First-principles data

| Formula | Space group | Method | Density of states N(E) averaged over approximately E_F ± 0.4 eV [states/eV per atom] |
|---|---|---|---|
| Ti4Mo | I4/m | r2SCAN | 1.405 |